DFT results

Formula & Case & Theory & Remark & Result \\
\hline
aqueous-phase Ge–Cl scission of Ge(OH)$_3$-Cl by H$_3$PO$_4$ & 3 additional explicit water molecules, 1 M etchant, associative mechanism & ωB97M-V/SMD//B3LYP-D4 & this method missed its lab check; the change with temperature is unreliable & Δ‡G at 80 °C (greatest increase from the reactants or any preceding local minimum) 39.7 kJ mol⁻¹; log10 of the reaction rate per bond in 1/s from the Eyring equation at 80 °C with 1 M etchant 7.0; Δ‡G at 160 °C (greatest increase from the reactants or any preceding local minimum) 58.3 kJ mol⁻¹; log10 of the reaction rate per bond in 1/s from the Eyring equation at 160 °C with 1 M etchant 5.9 \\
Sn–O bond cleavage in Sn(OH)$_3$-OSn(OH)$_3$ (a cluster model of SnO$_2$) by F⁻ in aqueous solution & pathway with the entering group first bound to the metal, at 1 M etchant with 4 more explicit waters & ωB97M-V/SMD//B3LYP-D4 & this method missed its lab check; the change with temperature is unreliable; the metal has fewer neighbors than in many solids, so may react far more easily than its film; the metal may hold too few waters; ωB97M-V's barriers on metals are below measured ones; forms with a further bridge, which can be much lower, were left out & Δ‡G at 80 °C (greatest increase from the reactants or any preceding local minimum) 49.0 kJ mol⁻¹; log10 of the reaction rate per bond in 1/s from the Eyring equation at 80 °C with 1 M etchant 5.6 \\
aqueous cleavage of the Si-Si bond of Si(OSiH3)2(SiH3)-SiH3 (a cluster model of silicon under its native oxide) by F⁻ & 3 additional explicit water molecules, 1 M etchant, associative mechanism & ωB97M-V/SMD//B3LYP-D4 & this method missed its lab check; the change with temperature is unreliable; rough, as its top isn't a saddle & Δ‡G at 80 °C (greatest increase from the reactants or any preceding local minimum) 81.9 kJ mol⁻¹; log10 of the reaction rate per bond in 1/s from the Eyring equation at 80 °C with 1 M etchant 0.7 \\
the aqueous cleavage of the Si-C bond of Si(OH)3-CH3 (a cluster model of a low-k organosilicate) by HF2⁻ & 3 further explicit waters, etchant at 1 mol/L, associative path & ωB97M-V/SMD//B3LYP-D4 & this method missed its lab check; the change with temperature is unreliable; B3LYP-D4 and ωB97M-V disagree, so the saddle may be misplaced & Δ‡G at 80 °C (greatest increase from the reactants or any preceding local minimum) 158.4 kJ mol⁻¹; log10 of the reaction rate per bond in 1/s from the Eyring equation at 80 °C with 1 M etchant -10.6 \\